1. Lu₃PS₃ (space group Pmmm, no. 47): r2SCAN net spin moment 0.00 μB per atom
2. PtPdF₆ (space group P3̄1c, no. 163): PBE density ρ 6.23 g/cm³, E_hull (compound itself excluded from the hull) -67 meV/atom, atomisation energy per atom 3.31 eV atom⁻¹